Computed values

titanium silicon carbide (space group P6₃/mmc, no. 194), Cu-on-Ti substitution (Cu_Ti), most favorable crystallographically distinct site
functional: optB86b-vdW on r2SCAN geometries
remark: not checked against measurements
E_sol(Cu), μ_Cu = E_bulk(Cu), μ_Ti = E_bulk(Ti): 3.75 eV

a-Si₃N₄ with 4.3 NH₂/nm² and 4.3 NH/nm², reaction N-H* + Hf(NMe2)4 → N-Hf(NMe2)3* + HNMe2 (Hf(NMe2)4 = tetrakis(dimethylamido)hafnium) at a full inhibitor layer of trichloro(propyl)silane (bound by Si(nPr)Cl3 + H* → SiC3H7Cl2* + HCl; 2.6 per nm²), less one molecule per cell,, 10 Pa gas pressure, 1.16 nm² cell
functional: transition-state theory on ωB97M-V//r2SCAN+rVV10
remark: not checked against measurements; its edge-sharing tetrahedra may be unusually reactive; one patch of a glass that a learned potential made; the slab has a lower form; with estimated vibrations
log10 of the net turnover frequency in s⁻¹ at 150 °C, neglecting competing reactions: -11.7
log10 of the net turnover frequency in s⁻¹ at 250 °C, neglecting competing reactions: -10.8
log10 of the net turnover frequency in s⁻¹ at 350 °C, neglecting competing reactions: -10.1

polar orthorhombic (Pca21) Hf0.5Zr0.5O2 with Ba on 3.12% of the cation sites and compensating vacancies on 1.56% of the O sites, (001) film at +1% biaxial strain, one quasi-random Zr16Hf15BaO63 cell
functional: HSE06 on r2SCAN+rVV10 geometries
remark: not checked against measurements
computed energy band gap (counting any defect levels): 5.3 eV

rutile TiO2 with 2 In for Ti and 2 Ta for Ti in 8 formula units, lowest arrangement found, stress-free, space group Ima2, the ideal rutile cell's axes a ≤ b, single domain at 0 K and fixed strain
functional: GGA-PBEsol
remark: the same calculation in r2SCAN+rVV10 missed its lab check; undoped rutile TiO2 comes out much too soft
lowest eigenvalue of ε(0): 24.6
intermediate principal static relative permittivity: 96.7
static dielectric constant κ along the highest-permittivity principal axis: 172

a Si dangling bond (backed by two O and one Si) near the interface of SiO2 on Si0.75Ge0.25(110) strained to Si, 1.4 Å into the amorphous SiO2 from interface 1, total charge 0, reaction: Si-H + H2O → Si-OH + H2
functional: r2SCAN+rVV10 + transition-state theory with a kT/h prefactor
remark: one path at one site in one model; not checked against measurements
log10 k_f (k_f in s⁻¹, ZPE-corrected) at 125 °C: -5.9
log10 k_f (k_f in s⁻¹, ZPE-corrected) at 400 °C: 2.0

gas-phase ion-pair formation e⁻ + GaMe2(iPr) → GaMe2⁺ + iPr⁻ + e⁻
functional: CCSD(T)//ωB97X-D3(BJ)
remark: not checked against measurements
thermochemical threshold at 0 K: 9.10 eV

(010)-oriented 180° domain boundary in polar orthorhombic HfO₂, space group Pca2_1, with the tetragonal pattern reversed and the polar layers shifted by half a cell, strained across the polar axis by 0% along a and -1.5% along b
functional: r2SCAN+rVV10
remark: not checked against measurements
polarization discontinuity across the wall, O retained in its cation tetrahedron: 113.0 μC/cm2
expansion across the domain wall: 5 pm

gas-phase oxygen transfer Rh(acac)(CO) + N2O → RhO(acac)(CO) + N2, acac: acetylacetonate
functional: r2SCAN-D4//ωB97X-D3(BJ)
remark: the same calculation in ωB97M-V missed its lab check on activation energies; spin-contaminated
H(TS) − H(separated reactants) at 298 K on the singlet (S = 0) surface: 13.2 kJ mol⁻¹

clean Ru(0001), ordered monolayer of the amine C4H11N (R-NH2 → RNH2*, R = butyl), 1-molecule cell, 3.97 molecules/nm²
functional: r2SCAN+rVV10 on rev-vdW-DF2 geometries
remark: this kind of calculation missed its lab check; such changes were mostly too negative
Φ_coated − Φ_uncoated: -2.76 eV

clean (100) facet of TiN, ordered monolayer of the carboxylic acid C7H6O2 (R-COOH → RCOO* + ½ H2, R = phenyl), 2-molecule cell, 3.2 molecules/nm²
functional: rev-vdW-DF2
remark: this kind of calculation missed its lab check; such tilts were far too large
tail tilt ⟨θ⟩ from the surface normal: 7 °

diamond cubic silicon (space group Fd3̄m, no. 227), defect pair of Al at a substitutional site and Au at a substitutional site (Al_Si–Au_Si), charge -1, spin 1/2, about Cs symmetry, nucleus: Si with 3 Si at 2.34 to 2.37 Å and 1 Al at 2.43 Å, 4.49 Å from the atom with the most spin, mean of 2 alike
functional: HSE06
remark: the isotropic part lacks core polarization
isotropic part of the ²⁹Si hyperfine tensor: -15.9 MHz
²⁹Si anisotropic hyperfine parameter b (with A∥ = a + 2b): -3.49 MHz

InGaZnO₄:B (R3m, 25% substitution on the In site, [B] = 3.1×10²¹ cm⁻³), crystal with Ga and Zn in separate layers, periodic array of neutral dopants, at the undoped r2SCAN lattice, site symmetry m
functional: r²SCAN
remark: not checked against measurements; the host is distorted throughout the cell
mean nearest-neighbour distance of boron: 2.313 Å
distance from B to its closest neighboring atom: 1.388 Å
d_max(B–NN): 3.549 Å
displacement of the B atom from its ideal lattice site: 1.140 Å
average first-shell distance around the replaced atom in the undoped lattice: 2.188 Å
average relative lattice constant change expected on relaxing the supercell: -0.081 %

wurtzite Al0.83Sc0.17N with Y on 4.17% of the cation sites, stress-free, one quasi-random Al38Sc8Y2N48 cell
functional: r2SCAN+rVV10
static k value perpendicular to the c-axis at fixed strain: 8.98
static dielectric constant parallel to c at constant strain, ε_∥^S: 11.25

rhodium (space group Fm3̄m, no. 225), boron atoms inserted at random interstitial positions, mean over directions with stationary atoms, 2.9 defects for every 100 sites of the host lattice
functional: r2SCAN + Kubo-Greenwood on PBEsol geometries
remark: not checked against measurements
residual electrical resistivity: 4.6 uOhm cm
residual electrical resistivity normalized by defect concentration: 1.6 μΩ cm per % of sites

211 MAX phase AlTa₂C, (112̄0) surface orientation, [11̄00] transport direction, no grain boundaries, purely diffuse surface scattering
functional: r2SCAN + a Boltzmann size-effect model
remark: not checked against measurements; its bulk resistivity comes from a calculation that missed its lab check
electrical resistivity at T = 295 K for a square cross-section interconnect line with 5 nm width: 26.9 uOhm cm
electrical resistivity at T = 295 K for a square cross-section interconnect line with 10 nm width: 18.2 uOhm cm
electrical resistivity at T = 295 K for a square cross-section interconnect line with 20 nm width: 13.7 uOhm cm

iridium (space group Fm3̄m, no. 225), freestanding (111) thin film (t = 0.67 nm), 3 atomic layers thick, top surface covered by an ordered hydrogen overlayer at 7.8 atoms nm⁻², T = 300 K, current ∥ [12̄1]
functional: PBEsol + non-self-consistent spin-orbit coupling on rescaled r2SCAN geometries
remark: not checked against measurements
G_ball/W (ΔE_F = -0.2 eV): 13.5 G₀/nm
G_ball/W (ΔE_F = -0.1 eV): 13.6 G₀/nm
G_ball/W (ΔE_F = +0.1 eV): 13.2 G₀/nm
G_ball/W (ΔE_F = +0.2 eV): 12.6 G₀/nm